DFT results

Calculations on a (100) film of SrCu2As2 (about 11 Å thick (on the ordered crystal's own axes), with Pd for the outermost Cu) with DFT (r2SCAN) yield a workfunction of 4.1 eV.
Calculations on a film, in (10-10) orientation, of Hf2Ni4ZnIn (thickness ~7 Å, Pt replacing the outermost Ni atoms) with DFT (PBEsol) yield a workfunction of 4.6 eV.
With vdW-DF3-opt2, we obtain for the (11-20) surface of La4N2O (R-3m) (9.1 Å film) a workfunction of 2.8 eV.
With DFT (r2SCAN), we obtain for the orthorhombic FeB4 (010) surface (5.3 Å thick film) (remark: doubtful) a workfunction of 5.7 eV.